Computed values

DFT (r2SCAN) run on YNi₂Al (R-3m) finished: absorption of a small sphere in water (400 to 700 nm) = 23 μm²/μm³, absorption of a small sphere in water (700 to 1350 nm) = 5.7 μm²/μm³
DFT (r2SCAN) run on Sr₂AgIn₂ (Amm2) finished: absorption of a small sphere in water (400 to 700 nm) = 27 μm²/μm³, absorption of a small sphere in water (700 to 1350 nm) = 7.6 μm²/μm³
DFT (r2SCAN) run on La₃Pd₂₀Si₆ (Fm-3m) finished: absorption of a small sphere in water (400 to 700 nm) = 17 μm²/μm³, absorption of a small sphere in water (700 to 1350 nm) = 5.7 μm²/μm³
DFT (r2SCAN) run on Y₆BSe₃S₂ (C2/m) finished: absorption of a small sphere in water (400 to 700 nm) = 21 μm²/μm³, absorption of a small sphere in water (700 to 1350 nm) = 17 μm²/μm³
r2SCAN+rVV10 run on Ag2BiGeTe4 (I-42m) finished: absorption of a small sphere in water (400 to 700 nm) = 9.8 μm²/μm³, absorption of a small sphere in water (700 to 1350 nm) = 5.0 μm²/μm³
DFT (r2SCAN) run on TaRhCu (Imm2) finished: absorption of a small sphere in water (400 to 700 nm) = 9.7 μm²/μm³, absorption of a small sphere in water (700 to 1350 nm) = 4.4 μm²/μm³
DFT (r2SCAN) run on Ba₂Au₁₅Sn₂ (R-3m) finished: absorption of a small sphere in water (400 to 700 nm) = 23 μm²/μm³, absorption of a small sphere in water (700 to 1350 nm) = 4.2 μm²/μm³
DFT (r2SCAN) run on Mn₂GaB₂ (Cmmm) finished: absorption of a small sphere in water (400 to 700 nm) = 15 μm²/μm³, absorption of a small sphere in water (700 to 1350 nm) = 6.3 μm²/μm³
DFT (r2SCAN) run on CaMgIn₃ (I-4m2) finished: absorption of a small sphere in water (400 to 700 nm) = 11 μm²/μm³, absorption of a small sphere in water (700 to 1350 nm) = 5.1 μm²/μm³
DFT (r2SCAN) run on Mg₃Ni₂₀B₆ (Fm-3m) finished: absorption of a small sphere in water (400 to 700 nm) = 19 μm²/μm³, absorption of a small sphere in water (700 to 1350 nm) = 4.2 μm²/μm³
DFT (r2SCAN) run on Sc₅Pt₂Au (Pbam) finished: absorption of a small sphere in water (400 to 700 nm) = 20 μm²/μm³, absorption of a small sphere in water (700 to 1350 nm) = 5.7 μm²/μm³
DFT (r2SCAN) run on TiPS (Immm) finished: absorption of a small sphere in water (400 to 700 nm) = 7.8 μm²/μm³, absorption of a small sphere in water (700 to 1350 nm) = 3.9 μm²/μm³